First-principles data

## Ca₄HfTi₃Si₄O₂₀ (space group No. 2)
PBE0 results
formation energy per atom: -3.23 eV atom⁻¹

## K2GeO3 (space group Cmc21)
r²SCAN0 results
formation energy per atom: -1.92 eV atom⁻¹

## La3AlPo6 (space group Cmc21)
DFT-r2SCAN results
formation energy per atom: -1.23 eV atom⁻¹

## LiIn₂MoF₆ (space group No. 225)
r²SCAN+U results
formation energy per atom: -2.46 eV atom⁻¹

## WO₃ (space group No. 114), spin-paired calculation
DFT-r2SCAN results
formation energy per atom: -2.31 eV atom⁻¹
experiment: WO3 (monoclinic, P21/c): formation enthalpy = -842.7 kJ/mol, or -2.184 eV/atom (298 K)

## ScHfInN (space group No. 164)
DFT-PBEsol results
formation energy per atom: -1.22 eV atom⁻¹

## Bi₂AsS₂ (space group No. 12)
rev-vdW-DF2 results
formation energy per atom: -0.27 eV atom⁻¹

## Ca3Co2O7 (space group Cmc21)
DFT-r2SCAN results
formation energy per atom: -2.18 eV atom⁻¹